[r2SCAN] DyNi2Ge2 (I4/mmm), (100) surface, 8.1 Å film (remark: doubtful): density of states within about 0.2 eV of the Fermi level = 0.950 states/eV per atom
[PBEsol] MgRh₂, (10-10) film, approx. thickness 13 Å, Cd instead of the outermost Mg: density of states within about 0.2 eV of the Fermi level = 0.918 states/eV per atom
[PBEsol] (010)-oriented orthorhombic Pd₂PtGe₂ surface (Cmc2₁), 13.6 Å thick layer: density of states within about 0.2 eV of the Fermi level = 0.303 states/eV per atom
[HSE06] (110)-oriented monoclinic Y₆AsN₂S₂ surface (C2/m), 15.9 Å thick layer: density of states within about 0.2 eV of the Fermi level = 0.319 states/eV per atom
[LDA] (0001)-oriented hexagonal Pd₃In surface (P6₃/mmc), 11.3 Å thick layer (remark: doubtful): density of states within about 0.2 eV of the Fermi level = 0.734 states/eV per atom
[PBEsol] RhCoAl2 (Fm-3m), (110) surface, 4.1 Å film: density of states within about 0.2 eV of the Fermi level = 0.830 states/eV per atom
[PBEsol] Zn2ZrGe2 (Cmcm): density of states within about 0.2 eV of the Fermi level = 0.296 states/eV per atom, shear modulus (Hill average) = 54.35 GPa, Young's modulus (Hill average) = 140.4 GPa, Poisson's ratio (Hill average) = 0.292, longitudinal speed of sound in a polycrystal = 4.949 km/s, transverse speed of sound in a polycrystal = 2.683 km/s
[HSE06] (100)-oriented monoclinic V₇W₂Mo₂ surface (C2/m), 10.8 Å thick layer: density of states within about 0.2 eV of the Fermi level = 0.727 states/eV per atom